Nb2Te [#129] was studied in r2SCAN+D3(BJ), where its calculated bandgap energy equals 0.00 eV.
diphosphorus trisulfide (P2S3) [#31] was studied in OFR2, where its calculated bandgap energy equals 2.45 eV.
V4CrIr5 [#123] was studied in DFT-PBEsol, where its calculated bandgap energy equals 0.00 eV.
Within BLYP, the (11-20) facet of SrFeO6I [#149] (7.8 Å film) (remark: not the ground state; doubtful: the gap is so narrow that the bands may be crossed or inverted) is found to have a calculated bandgap energy of 0.13 eV.
TiCo2Al2 [I4mm] was studied in SOGGA, where its calculated bandgap energy equals 0.00 eV.
The (001) surface of FeCo5Ga6 [Immm] (12.0 Å film) was studied in DFT-r2SCAN, where its calculated bandgap energy equals 0.00 eV.
Within N12-SX, a film, in (10-10) orientation, of MgCd2S3 (about 10 Å thick ({211} on the underlying cubic axes), with Hg for the outermost Cd) is found to have a calculated bandgap energy of 1.26 eV.
The (11-20) facet of InGa4N2As3 [#160] (7.4 Å film) was studied in DFT-HSE06, where its calculated bandgap energy equals 1.67 eV.
Within DFT-HSE06, the (010) facet of K5H3F2 [#12] (7.7 Å film) is found to have a calculated bandgap energy of 3.34 eV.
Within vdW-DF-C09, the (110) surface of NaBH4 [P42/nmc] (9.0 Å film) is found to have a calculated bandgap energy of 6.66 eV.
Within MGGAC, the (100) facet of TiTaNb [#107] (4.9 Å film) is found to have a calculated bandgap energy of 0.00 eV.
The (010) facet of CrPt5 [#65] (17.5 Å film) was studied in HISS, where its calculated bandgap energy equals 0.00 eV.
The (100) surface of In2AlN2As [Imm2] (5.5 Å film) was studied in DFT-HSE06, where its calculated bandgap energy equals 1.33 eV.
The (110) facet of K3Sb2 [#15] (6.4 Å film) was studied in DFT-PBEsol (remark: doubtful: the gap is so narrow that the bands may be crossed or inverted), where its calculated bandgap energy equals 0.04 eV.
Within HSE12s, the (11-20) facet of Rh2Sn3 [#194] (8.3 Å film) is found to have a calculated bandgap energy of 0.00 eV.
Within DFT-PBEsol, Sc4Ir2In [#12] is found to have a calculated bandgap energy of 0.00 eV.
Within HSEsol, the (110) facet of Mn2Fe3Pt2Ni3 [#99] (5.5 Å film) (remark: not the ground state) is found to have a calculated bandgap energy of 0.00 eV.
The (001) facet of InGa2AlO6 [#15] (7.8 Å film) was studied in DFT-HSE06, where its calculated bandgap energy equals 2.95 eV.
Within DFT-HSE06, the (010) facet of cadmium telluride (CdTe) [#61] (13.8 Å film) is found to have a calculated bandgap energy of 2.18 eV. As measured, bulk CdTe (phase not stated) has a band gap of 1.44 eV (298 K, one of two polymorphs).
The (10-10) facet of Y2ZrZn3 [#164] (16.8 Å film) was studied in HISS, where its calculated bandgap energy equals 0.00 eV.
Within DFT-PBEsol, the (11-20) facet of VTi3C3N [#160] (4.5 Å film) is found to have a calculated bandgap energy of 0.00 eV.
Within rSCAN, the (110) facet of ZrSnS4 [#74] (5.1 Å film) is found to have a calculated bandgap energy of 1.56 eV.
The (11-20) facet of SrMgGa4 [#187] (11.0 Å film) was studied in HISS, where its calculated bandgap energy equals 0.00 eV.
The (110) facet of TiIrZn2 [#216] (8.6 Å film) was studied in HISS+SOC, where its calculated bandgap energy equals 0.00 eV.
The (100) surface of Ba8Ca [I4/mmm] (12.8 Å film) was studied in HISS, where its calculated bandgap energy equals 0.00 eV.
Within PBE0, CdHg5S2Se2Te2 [#5] is found to have a calculated bandgap energy of 0.59 eV.
The (100) facet of Ir3Cu4Al3 [#10] (11.3 Å film) was studied in DFT-HSE06, where its calculated bandgap energy equals 0.00 eV.
Within r2SCAN+SOC, Zr6NbRh5 [#71] is found to have a calculated bandgap energy of 0.00 eV.
Within DFT-HSE06, the (10-10) facet of MnCu4In [#186] (4.2 Å film) is found to have a calculated bandgap energy of 0.00 eV.
Within DFT-HSE06, a film, in (100) orientation, of PdAuAg (about 9 Å thick (on the ordered crystal's own axes), with Mg for the outermost Ag) is found to have a calculated bandgap energy of 0.00 eV.
Within B1WC, KAsF4 [C2] is found to have a calculated bandgap energy of 6.17 eV.
Within SCAN+rVV10, Ba2Pt2Al [#166] is found to have a calculated bandgap energy of 0.00 eV.